DFT results

| compound | space group | system | theory | remark | result |
|---|---|---|---|---|---|
| Ga5SbSe4Te5 | #8 | - | GGA-PBE | doubtful: it includes the strain energy of another functional's geometry | formation enthalpy -0.27 eV/atom |
| CdZnS2 | P-4m2 | - | GGA-PBEsol | - | relative energy E_rel (reference: Pm structure) -11.82 meV/atom |
| Fe2PdPt3Ni2 | #65 | - | EAM (force field) | without LO-TO splitting | highest optical phonon frequency at Γ 251 1/cm |
| trigermanium tetranitride | #159 | +1.5% biaxial strain in the (0001) plane | DFT-LDA | - | strain perpendicular to the (0001) plane -0.983 % |
| CdPbO2 | - | sheet, -1% biaxial strain in its plane | MS2 | - | hole effective mass m_h* harmonically averaged over directions 0.588 m_e |
| Al3PAs2 | #119 | - | GGA-PBEsol | - | cell length a 3.968 angstrom; length of lattice vector c 16.82 angstrom; density ρ 3.282 g cm⁻³; ⟨d_NN⟩ 2.420 angstrom |
| GaTiTaO6 | #102 | at 7.5 GPa | r2SCAN meta-GGA | - | volume per atom 10.5 Å^3/atom |
| La5Sn3 | #193 | - | GGA-PBE | - | volume per atom 34.5 Å^3/atom |